a-InGaO (In:Ga = 1:5), O atom (neighbours Ga at 1.87 Å (which has 3 O), Ga at 1.88 Å (5 O), Ga at 1.94 Å (5 O); 3.18 Å from the defect) at an O vacancy (charge +1; the missing O was bonded to 1 In and 3 Ga; nearest metals Ga at 1.9 Å, Ga at 2.2 Å, Ga at 2.3 Å, In at 2.5 Å and Ga at 3.4 Å) by LAK on r2SCAN geometries (remark: not checked against measurements; a learned potential made the glass; this form is never the stable one in HSE06) → A_iso(¹⁷O) -79.0 MHz, oxygen-17 principal hyperfine parameter A of smallest magnitude -70.8 MHz, ¹⁷O hyperfine tensor eigenvalue of second-largest magnitude -71.2 MHz, principal ¹⁷O hyperfine coupling constant of largest magnitude -95.1 MHz
Ta(HBr)(NH2)Br adsorbed on the nitrogen-terminated (10-11) face of epsilon-phase TaN by rev-vdW-DF2 → longest N-H bond length in the adsorbate 1.03 Å
Rh growth on Rh(111) by thermal ALD, half-cycle A: Rh(acac)(CO)2, half-cycle B: O3, doses: 10 Pa for 2 s then 100 Pa for 10 s, with 5 s purges, acac: acetylacetonate by a mean-field microkinetic model on RPBE//rev-vdW-DF2 (worse than guessing on published processes) (remark: this model missed its lab check; the model has no sink for the precursor's carbon, so any that stays limits growth; no sign that the precursor is stable) → maximum deposition temperature within the ALD window, scanned from 50 to 400 °C 400 °C
beta-Si3N4 (P63/m), Na on Si's site, charge -3, no free-carrier scattering, 1e20 defects/cm³ by PBEsol (partly with r2SCAN force constants) + T-matrix and Boltzmann transport (remark: the same calculation in r2SCAN missed its lab check on dopants that give free carriers; the defect's scattering is probably a little low; this method makes the pure crystal's conductivity far too high) → mean phonon-defect scattering rate at 2 THz (force-constant perturbation only) 9.7 ns⁻¹, mean phonon-defect scattering rate at 3 THz (force-constant perturbation only) 190 ns⁻¹, mean phonon-defect scattering rate at 4 THz (force-constant perturbation only) 160 ns⁻¹, mean phonon-defect scattering rate at 6 THz (force-constant perturbation only) 280 ns⁻¹, mean phonon-defect scattering rate at 8 THz (force-constant perturbation only) 220 ns⁻¹, mean phonon-defect scattering rate at 12 THz (force-constant perturbation only) 180 ns⁻¹
a-InGaZnO (In:Ga:Zn = 1:3:6), O atom (bonded to 1 In and 3 Zn; to 2 In and 2 Zn without the defect; 3.64 Å from the defect) at interstitial H (charge -1; as a hydroxyl; nearest metals Zn at 2.4 Å, Zn at 2.5 Å, Zn at 2.6 Å, Ga at 2.6 Å and Zn at 3.0 Å) by HSE06 on r2SCAN geometries (remark: such values missed their lab check; a learned potential made the glass; metals trap two of the electrons, and in HSE06 such forms are almost never as stable as charge +1; includes a lasting rearrangement of the glass) → ¹⁷O quadrupole coupling constant (C_Q) 2.57 MHz
SnO2 (P42/mnm) with Br on 2.08% of the O sites (1.1×10²¹ cm⁻³), periodic array of neutral dopants, at the undoped r2SCAN lattice, site symmetry m, no spin-orbit coupling by HSE06 on r2SCAN geometries (remark: not checked against measurements; another form is close in energy, and other methods may prefer it) → M_rms·V_cell for dopant scattering of electrons (q = 0.65 Å⁻¹, states 1.50 eV from Ec) 70 eV Å³
[Sn(OH)6]2- in aqueous media, singlet state, octahedral geometry by ωB97M-V/SMD//B3LYP-D4 with no outer waters → intrinsic atomic orbital (IAO) charge of the Sn atom 1.90 e, mean IAO charge of the hydroxo ligands -0.65 e, intrinsic atomic orbital (IAO) charge of the most positive hydrogen 0.371 e
amorphous-phase Ga2O3, Ga atom (bonded to 5 O; 3.70 Å from the defect) at interstitial H (charge -1; as H on metal; nearest metals Ga at 1.6 Å, Ga at 2.1 Å, Ga at 2.8 Å, Ga at 2.8 Å and Ga at 3.5 Å) by LAK on r2SCAN geometries (remark: such values missed their lab check; a learned potential made the glass; usually not the lowest form at this charge) → C_Q(⁷¹Ga) -24.3 MHz
hydroxylated monoclinic HfO2(001) surface (7.6 bridging OH/nm²), N atom (in C8H25HfN4; bonded to 2 C and Hf, and to Hf of the surface) of reacted Hf(NMe2)4 (turned into C8H25HfN4 (with H from the slab, on Hf and O)), coverage = 0.95/nm2 by PBEsol ΔSCF on r2SCAN+rVV10 geometries (remark: not checked against measurements; other products may be lower) → N 1s core-level shift with respect to N bound to 2 C and Hf in gas-phase Hf(NMe2)4 -0.12 eV
bare Mo(110) vs. a-SiO2 (4.1 OH/nm²), initial uptake of bis(tert-butylimido)bis(dimethylamido)molybdenum after the inhibitor acetic acid (100 Pa; a layer with a one-molecule gap in each cell wherever it stays), precursor partial pressure 10 Pa by transition-state theory on rev-vdW-DF2//r2SCAN+rVV10 (no better than guessing on published processes) (remark: this method missed its lab check on sticking probabilities; first steps on ideal surfaces, not a film's selectivity; one patch of a glass that a learned potential made; the slab has a lower form; this approach missed its lab check on selectivity; uptake on SiO2 is rough) → base-10 logarithm of the uptake rate on Mo(110) relative to SiO2 at 150 °C -19.6
polar dissociation of an isolated MoOBr4 molecule to MoBr4⁺ and O⁻ by electron impact by r2SCAN-D4//ωB97X-D3(BJ) (remark: not checked against measurements) → thermodynamic threshold energy at 0 K 11.61 eV
an O vacancy near the interface of Si2N2O on Si(001), 2.8 Å into the amorphous Si2N2O from interface 2, at a site bonded to 2 Si by DFT-HSE06 (remark: one site in one model; this method missed its lab check) → E(+2/0) − EV, with EV of Si 0.32 eV, CTL (+2/0) depth below the Si CBM 0.81 eV, Fermi level above the amorphous Si2N2O VBM at which charge states +2 and 0 have equal formation energy 2.00 eV, EC − Et (+2/0, a-Si2N2O) 3.01 eV
reaction Ru(PhEt)(chd)* → Ru(chd)* + PhEt* on Ru(0001) precovered with 7.5 NH per nm², 1.59 nm² cell, PhEt: ethylbenzene, chd: 1,3-cyclohexadiene by harmonic transition-state theory on r2SCAN+rVV10//rev-vdW-DF2 (remark: the same calculation in rev-vdW-DF2 missed its lab check on clean surfaces' barriers; DFT didn't follow the whole path; may be too fast, as any rise to the separated fragments isn't counted) → 200 °C forward rate constant, log10(k/s⁻¹) -2.5, 300 °C forward rate constant, log10(k/s⁻¹) 0.1, 400 °C forward rate constant, log10(k/s⁻¹) 1.9, log10 of the probability of reaction per impinging gas molecule at 300 °C, provided the layer does not block it -7.9
dissociation of surface-bound cyclo[CH(SiH3)CHCHCHCH] into cyclo[CH(SiH2)CHCHCHCH]* and H* on Mo3Si(110) terminated by Si by RPBE//rev-vdW-DF2 (remark: not checked against measurements) → surface reaction energy ΔE, each adsorbate in its own cell 0.19 eV
SiCl(CH3)2/Co(0001) by r2SCAN+rVV10//rev-vdW-DF2 (remark: the same calculation in rev-vdW-DF2 missed its lab check; some starts fell apart, so it may be short-lived) → ΔE_form (ref. CH4(g), SiH4(g), HCl(g), H2(g)) -1.72 eV
splitting of chemisorbed Ti(C2H5)I3 into adsorbed Ti(C2H4)I3 and a hydrogen adatom on Al-terminated Al3Ti(110) by rev-vdW-DF2 (remark: this method missed its lab check; further bonds break past the saddle) → Ea from the adsorbed reactant 0.90 eV
reaction SiH(NiPr2)(g) → SiH(g) + NiPr2(g) by B2GP-PLYP-D3(BJ)//ωB97X-D3(BJ) (remark: not checked against measurements) → BDE(0 K) 4.03 eV
a-InZnO (In:Zn = 1:1), Zn atom (bonded to 4 O; 3.04 Å from the defect) at an O vacancy (charge +2; the missing O was bonded to 4 In; nearest metals In at 2.1 Å, In at 2.3 Å, In at 2.6 Å, In at 2.7 Å and Zn at 3.0 Å) by DFT-r2SCAN (remark: not checked against measurements; a learned potential made the glass; includes a lasting rearrangement of the glass; without the cell's charged background, about 0.2 eV higher per unit of positive charge; with the core hole its sign may differ) → initial-state ΔBE(Zn 1s) vs. the Zn mean in the defect-free film -0.03 eV, ΔEB(Zn 1s, initial state) with respect to the same site in the defect-free cell 0.02 eV
wurtzite AlN with Be on 16.7% of the cation sites and Hf on 16.7% of the cation sites, stress-free, one quasi-random Al32Be8Hf8N48 cell, single domain by r2SCAN+rVV10 (remark: not checked against measurements) → stiffness tensor element c11 313 GPa, stiffness tensor element c12 140 GPa, stiffness tensor element c13 131 GPa, stiffness tensor element c33 269 GPa, stiffness tensor element c44 110 GPa
wurtzite GaN (P6_3mc, #186), complex formed by As substituting for N and a Ga-site vacancy, charge -2, spin 1/2, about Cs symmetry, nucleus: As with 3 Ga at 2.36 to 2.37 Å, part of the defect and with the most spin by DFT-HSE06 (remark: the isotropic part lacks core polarization; in a test radical the isotropic part was over 25% off the all-electron value) → ⁷⁵As principal hyperfine coupling constant of smallest magnitude 1876 MHz, ⁷⁵As hyperfine principal component A2 (ordered by magnitude) 1877 MHz, principal HFCC A(⁷⁵As), greatest in magnitude 2197 MHz
a-GaZnO (Ga:Zn = 1:5), Zn atom (bonded to 4 O; 3.95 Å from the defect) at interstitial H (charge -1; as a hydroxyl; nearest metals Ga at 2.4 Å, Zn at 2.5 Å, Zn at 2.5 Å, Zn at 2.6 Å and Zn at 3.0 Å) by DFT-r2SCAN (remark: such values missed their lab check; a learned potential made the glass; it may ionize in a larger cell; metals trap two of the electrons, and in HSE06 such forms are almost never as stable as charge +1; includes a lasting rearrangement of the glass) → C_Q (e²qQ/h) of ⁶⁷Zn -9.3 MHz, quadrupolar asymmetry 0.37
interstitial oxygen in amorphous indium gallium zinc oxide (In:Ga:Zn = 1:4:1), at a site where it rests at charge 0 as a peroxide ion, with O bonded to Ga at 1.89 Å, In at 2.11 Å, and O bonded to Ga at 1.94 Å, Zn at 2.10 Å by DFT-HSE06 (remark: a learned potential made the glass; not checked against measurements, and a related check on crystals missed; the RPA puts such levels lower in energy; one site in one model) → transition level ε(0/−2) measured down from the CBM 1.32 eV
dissociative attachment of a free electron to IrOI2 (gas phase, products IrI2⁻ and O) by r2SCAN-D4//ωB97X-D3(BJ) (remark: not checked against measurements; includes a large, rough spin-orbit shift) → thermodynamic threshold energy at 0 K 1.70 eV
Σ9 (221)[1-10] symmetric tilt CSL boundary in a bicrystal of CsCl-type NiAl with nitrogen in interstitial boundary sites, GB solute coverage = 4.06 atoms nm⁻² by PBEsol + Landauer transport (remark: the same calculation in r2SCAN missed its lab check on pure metals' clean boundaries; a lower structure may exist; may not be converged) → solute-induced increase in specific grain boundary resistance 0.48 fΩ m², RA 1.54 fΩ m², ⟨R⟩, average electron reflection probability 62.1 %, ballistic Landauer conductance per unit area 0.4032 ×10¹⁵ S/m²
aqueous [Co(NH2OH)(H2O)5]²⁺ ion, octahedral, quartet, ligand bound by 1 O on N, protonated at amine N; ligand, in any protonation state: hydroxylamine by B3LYP-D4/C-PCM with no outer waters → bond length r(O-H) at the H bearing the most positive charge 0.971 Å, vibrational zero-point energy 436.9 kJ mol⁻¹, co-ordination number of the cobalt centre 6
a-GaZnO (Ga:Zn = 1:2), Zn atom (bonded to 4 O; 3.17 Å from the defect) at interstitial H (charge -1; as a hydroxyl; nearest metals Ga at 2.3 Å, Zn at 2.3 Å, Zn at 2.4 Å, Zn at 2.6 Å and Zn at 2.7 Å) by HSE06 on r2SCAN geometries (remark: such values missed their lab check; a learned potential made the glass; metals trap two of the electrons, and in HSE06 such forms are almost never as stable as charge +1; includes a lasting rearrangement of the glass; the sign means little, as η is near 1) → C_Q (e²qQ/h) of ⁶⁷Zn 17.7 MHz
Al(CH3) + H → Al + CH4 (all species adsorbed on Mo(321)) by harmonic transition-state theory on r2SCAN+rVV10//rev-vdW-DF2 (remark: the same calculation in rev-vdW-DF2 missed its lab check on barriers; a lower path, on which other bonds change too, may exist) → log10 of the forward rate coefficient in s⁻¹ per surface site at 200 °C, for unit coverages of the reactants -7.4, log10 of the forward rate coefficient in s⁻¹ per surface site at 300 °C, for unit coverages of the reactants -3.7, log10 of the forward rate coefficient in s⁻¹ per surface site at 400 °C, for unit coverages of the reactants -1.1, log₁₀(k_−1/s⁻¹), reverse step, per site with θ = 1 for each reacting adsorbate, T = 300 °C 0.7
[Pt(H2O)4]²⁺(aq) + C3H4N2(aq) ⇌ [Pt(C3H4N2)(H2O)3]²⁺(aq) + H2O, ligand, in any protonation state: imidazole by PBE0-D3(BJ)/SMD//B3LYP-D4 with 12 explicit outer waters (remark: the same calculation in ωB97M-V/SMD missed its lab check; the method's mean absolute error on like measurements is 2.2 log units) → base-10 logarithm of the binding constant K at 25 °C 11.7
product complex of the gas-phase silylation Nb((CH3)3CN)(N(CH3)2)3 + SiH4 → Nb((CH3)3CN)(N(CH3)2)2(SiH3) + HN(CH3)2, singlet spin state by PBE0-D3(BJ)//ωB97X-D3(BJ) (remark: not checked against measurements) → relative enthalpy at 298 K (vs. separated reactants) 0.5 kJ mol⁻¹
gas-phase reaction Ru(CH2CHCH2)2(cod) → Ru(cod) + CH2CHCH2CH2CHCH2, cod: 1,5-cyclooctadiene by rev-vdW-DF2//PBE0-D3(BJ) (remark: the same calculation in ωB97M-V missed its lab check on main-group barriers; the saddle lies below the separated products) → ΔH‡_298 (single step) 232.9 kJ mol⁻¹
single Ru adatom at an A step (with a square microfacet) of Ir(111) by r2SCAN+rVV10 (remark: this method missed its lab check on barriers; functionals disagree on its spin) → hop barrier on the terrace at the top of the step 0.255 eV, activation energy for adatom hopping along the foot of the step 1.001 eV, energy barrier for an adatom at the upper step edge to hop down to the lower terrace 0.553 eV, excess energy of the hop-down transition state over the terrace-hop transition state 0.153 eV, activation energy for step descent via the exchange mechanism, starting at the upper edge 0.561 eV, Ehrlich–Schwoebel barrier for exchange (step-descent saddle energy minus terrace saddle energy) 0.161 eV
diamond (C), Nb at a substitutional site, q = +1, with off-site relaxation of the niobium atom by PBEsol (partly with r2SCAN force constants) + T-matrix (remark: not checked against measurements; from a small supercell, whose images affect the defect strongly) → phonon frequency at the scattering resonance 7.2 THz